Calculated properties

## unsupported 6-cation-layer (100) slab cleaved from ferroelectric o-ZrO$_{2}$ (Pca21), polarization axis c, 1×2 in-plane supercell, no surface passivation, 1 Zr replaced by Mg plus 1 O vacancy per 51 Å², substitution in the cation layer nearest the surface
LDA on r2SCAN+rVV10 geometries results
remark: the same calculation in r2SCAN+rVV10 missed its lab check; the doped film is only metastable; the doped film is only metastable with the dopants in the middle; includes a rearrangement of a face with the dopants in the middle
Mg dopant segregation energy from the center of the film (negative favors segregation): -1.448 eV per Mg